At the HSE06 level, MgAu2Sn (P4/mmm) shows an electronic DOS in a window of about ±0.4 eV centered on the Fermi energy of 0.279 states/eV per atom.
According to rev-vdW-DF2, neutral antisite B on the Ga sublattice (3-fold site) in GaB3N2P2 (Cm) (supercell of 32 atoms) has an electronic DOS in a window of about ±0.4 eV centered on the Fermi energy of 0.115 states/eV per atom.
According to PBEsol, Ba4ZnHgO6 (Cc) has a computed bandgap of 1.9 eV.
At the PBEsol level, MoNiAs (10-10) (P-62m) (10.3 Å slab) shows a computed bandgap of 0.0 eV.